DFT results

ZrVAg (P4/nmm), (101) surface, 11.8 Å film by PET-OMat-S (machine-learned potential) → surface energy 1.5 J/m^2
TaMoSi (Pnma, #62), (100) surface plane, 13.6 Å slab by PBEsol → surface energy 3.3 J/m^2
IrAl3 (Cmcm, #63), (001) surface plane, 8.4 Å slab by r²SCAN → surface energy 1.9 J/m^2
BiGaTeO6 (P312, #149), (11-20) surface plane, 10.4 Å slab by r²SCAN → surface energy 1.2 J/m^2